DFT results

ordered Ti0.75Zr0.25Si (No. 47)
functional: PET-OMAD-S (machine-learned potential)
bulk elastic modulus: 127 GPa

LaNi2Ge2 (I4/mmm)
functional: PBE
formation energy from the elements: -0.65 eV per atom

MoRh5 (No. 8)
functional: PBEsol
V/N: 14.0 Å³ per atom

Sn3PtS8 (R-3m)
functional: vdW-DF
remark: without LO-TO splitting
highest optical phonon frequency at Γ: 308 cm⁻¹

InGa2P2Sb (No. 44)
functional: PET-OMat-S (machine-learned potential)
Debye temperature from elastic wave velocities: 283.3 K

GdMn4Cu3O12 (Im-3)
functional: PBE+U
formation energy from the elements: -1.84 eV per atom

germanium(II) selenide, 2D sheet, using the GeS cell parameters
functional: PBE
average nearest-neighbour interatomic distance: 2.565 Å
thickness between the outermost atoms: 2.554 Å
avg. NN distance at the Se site (3 neighbors): 2.567 Å

Ga2NP (No. 156), using the Al2NP cell parameters
functional: MACE-MPA-0 (machine-learned potential)
remark: without LO-TO splitting
highest optical phonon frequency at Γ: 414 cm⁻¹